Computed values

[DFT (PBEsol)] monoclinic ordered ZnSiP0.5Sb1.5 (space group C2, monoclinic): cell volume per atom = 25 Å^3/atom
[r2SCAN meta-GGA] monoclinic Mo3SiGe5 (space group C2, monoclinic): volumetric mass density = 8.493 g/cc, average nearest-neighbor distance = 2.614 Å, a-axis lattice constant = 4.765 Å, cell length b = 8.273 Å, unit cell dimension c = 6.736 Å, lattice angle β of the conventional cell = 90.21 degrees
[HSE06 hybrid DFT] CdS (space group Pmmn): calculated largest energy gap near the Fermi level = 2.202 eV, calculated HOMO-LUMO energy gap ΔEHL = 2.202 eV [measured: CdS (P63mc): band gap = 2.42 eV (bulk)]
[HSE06 hybrid DFT] Hf2TiN3 (space group P21/m), (100) surface, 16.2 Å film: calculated energy gap = 0.0 eV
[HSE06 hybrid DFT] tetragonal BaYB12 (space group P4/mmm, tetragonal), neutral yttrium self-interstitial (Y_i), 28-atom supercell, referenced to the pure elements (remark: doubtful: it includes the strain energy of another functional's geometry): ΔEf = 5.5 eV
[B3LYP] trigonal HgTe (mercury telluride) (space group P3221, trigonal), germanium substituting for tellurium (Ge_Te), 8.33% Ge doping (remark: doubtful): calculated largest energy gap near the Fermi level = 0.883 eV [measured: undoped HgTe (F-43m): band gap = 0.0 eV (300 K)]
[PBEsol+D3] triclinic Sr3Ga3N5 (space group P-1, triclinic), neutral missing strontium atom (v_Sr) (site 3 of 3), 44-atom host supercell: total spin moment ms of the cell = 1.986 Bohr magnetons, highest spin moment of any atom = 0.553 Bohr magnetons
[MS1] tetragonal Ti3CrPt12 (space group P4/mmm, tetragonal): density of states within about 0.4 eV of the Fermi energy = 0.551 states/eV per atom, spin polarization near EF = 29.52 %, highest spin moment of any atom = 3.363 Bohr magnetons
[r2SCAN meta-GGA] Mg2Pd3As2 (space group C2/m): a-axis lattice constant = 10.32 Å, cell length b = 3.734 Å, unit cell dimension c = 6.660 Å, volumetric mass density = 7.250 g/cc, average nearest-neighbor distance = 2.580 Å, lattice angle β of the conventional cell = 112.5 degrees
[HSE06 hybrid DFT] tetragonal Hf4SiP (space group P4/mcc, tetragonal), vanadium substituting for hafnium, 1/16 substitution: substitution energy E_sub = 1.3 eV
[rev-vdW-DF2] W3ZrS6Te2 (space group Imm2) (remark: doubtful: it includes the strain energy of another functional's geometry): ΔEf = -0.9 eV atom⁻¹
[HSE06 hybrid DFT] ZrTa3Al2C2 (space group P3m1), (11-20) surface, 4.7 Å film (remark: doubtful: it includes the strain energy of another functional's geometry): surface energy per unit area = 2.7 J m⁻²
[DFT-LDA] tetragonal TiNi2Al5 (space group I4/mmm, tetragonal) (remark: doubtful: it includes the strain energy of another functional's geometry): ΔEf = -0.6 eV atom⁻¹
[DFT (PBEsol)] MgRuIrSn (space group F-43m), (110) surface, 4.4 Å film: density of states within about 0.2 eV of the Fermi energy = 1.103 states/eV per atom
[DFT-LDA] tetragonal Ca2Pd3AuAs4 (space group P-4m2, tetragonal), neutral missing arsenic atom (v_As) (site 2 of 3), 40-atom supercell, referenced to the pure elements (remark: doubtful: it includes the strain energy of another functional's geometry): ΔEf = 1.6 eV
[HSE12s] rhombohedral Ti3Mo2 (space group R-3m, rhombohedral), (0001) face, 13.7 Å thick layer: calculated energy gap = 0.0 eV
[PET-OMat-S (machine-learned potential)] trigonal ordered In0.125Ga0.125Al0.75N (space group P3m1, trigonal): ΔEf = -1.1 eV atom⁻¹
[WC] cubic Ba2InTaO6 (barium indium tantalate) (space group Fm-3m, cubic), scandium substituting for barium (Sc_Ba), 1/8 substitution (remark: doubtful: it includes the strain energy of another functional's geometry): substitution energy E_sub = 2.8 eV
[DFT (PBEsol)] tetragonal VPd9Al2 (space group P4/mmm, tetragonal), indium substituting for palladium (In_Pd) (site 1 of 4), 1/36 substitution: density of states within about 0.4 eV of the Fermi energy = 0.604 states/eV per atom, spin polarization near EF = 17.89 %, total spin moment ms of the cell = 1.753 Bohr magnetons, highest spin moment of any atom = 0.566 Bohr magnetons
[HSE06 hybrid DFT] monoclinic ScCuSeS (space group Cm, monoclinic): calculated energy gap = 1.8 eV
[PBEsol+SOC] cubic AmP (americium phosphide) (space group Fm-3m, cubic), (110) face, 8.0 Å thick layer: surface energy per unit area = 1.5 J m⁻²
[DFT (PBEsol)] cubic MnRhSb (space group F-43m, cubic): density of states within about 0.4 eV of the Fermi energy = 0.619 states/eV per atom, spin polarization near EF = 20.41 %, highest spin moment of any atom = 3.382 Bohr magnetons, E_MCA (positive: easy axis, negative: easy plane) = 0.000 meV per atom, magnetocrystalline anisotropy energy density (positive for an easy axis) = 0.000 MJ/m³, mL (most magnetic element) = 0.030 Bohr magnetons
[DFT (PBEsol)] orthorhombic SrLaAgSeTe2 (space group Cmcm, orthorhombic), chlorine substituting for selenium (Cl_Se), 1/6 substitution: calculated largest energy gap near the Fermi level = 0.923 eV, calculated HOMO-LUMO energy gap ΔEHL = 0.000 eV
[HSE06 hybrid DFT] tetragonal Ca2ScPd4Ge3 (space group P-4m2, tetragonal): elastic tensor component C33 = 138.6 GPa, elastic tensor component C44 = 29.41 GPa, polycrystalline Poisson's ratio ν (Hill average) = 0.362